Computed values

With r2SCAN+rVV10, we obtain for the band of the Si-O stretch of O bonded to Hf and Si (mixed with the bend of OH bonded to Hf and Si; one mode per cell) at the reacting site after the step O-HfCl3* + N2H4 → O-HfCl2(NHNH2)* + HCl (earlier: HfCl4 binds at O-H and loses Cl as HCl) on α-cristobalite SiO2(101) with 4.9 single silanols per nm² (1.6 nm² cell) (remark: not checked against measurements; the product may have lower forms) an infrared intensity (per cell, field normal to the surface) of 95 km/mol.